DFT results

Tl3SbO3 (space group R3m, rhombohedral) by MACE-MPA-0 (machine-learned potential) → formation energy from the elements -0.9 eV per atom